Computed values

r²SCAN on r²SCAN+rVV10 geometries gives a free-standing Hf0.5Zr0.5O2 slab (parent phase: polar orthorhombic Pca21, orientation: (010), cation layers: 6) (polar axis c, Hf and Zr in alternate planes, 2×1 cell, bare, doped with 2 N for O and 1 O vacancy per 53 Å² cell, dopants in the second cation layer) (remark: not checked against measurements) a solution energy with NH3 consumed and H2O released of 2.647 eV per N and a doping-induced change in the vacuum level difference (dopant-side surface minus opposite surface) of -0.34 eV.